formula & system & method & remark & initial-state chemical shift of the Zn 1s binding energy from its mean in the defect-free film [eV] \\
\hline
amorphous InGaZnO4 of low density (5.53 g/cm³) & Zn atom (neighbours O at 1.93, 1.95, 1.98 and 2.00 Å; nearest metal Ga at 2.72 Å), defect-free, quenched sample 7 & r2SCAN & not checked against measurements; a learned potential made the glass & 0.03 \\